First-principles data

Task: estimate the PBEsol+DMFT result for a (110)-oriented Cr₅Ir surface (P4/mmm) (film thickness 4.0 Å).
Answer: largest lasting moment of a d shell in the paramagnet 0.874 μB, largest instantaneous moment of a d shell 2.300 μB and mass enhancement of the quasiparticles 1.616

Task: estimate the PBEsol+DMFT result for a neutral Si-on-Co antisite (next to 4 Co, 4 Ir and 5 Si) in IrCo3Si2 (Pmc21) (24-atom cell).
Answer: largest lasting moment of a d shell in the paramagnet 0.582 μB and largest instantaneous moment of a d shell 1.475 μB

Task: estimate the PBEsol+DMFT result for phosphorus at the boron position in LuFe₄B (P6/mmm) (site fraction 1/6).
Answer: largest lasting moment of a d shell in the paramagnet 1.536 μB and largest instantaneous moment of a d shell 2.224 μB

Task: estimate the PBEsol+DMFT result for a neutral vanadium-on-sulfur antisite defect (site 6 of 6) in Mo₃VS₆Se₂ (P3m1) (cell size N_atoms = 36).
Answer: largest lasting moment of a d shell in the paramagnet 3.236 μB and largest instantaneous moment of a d shell 3.375 μB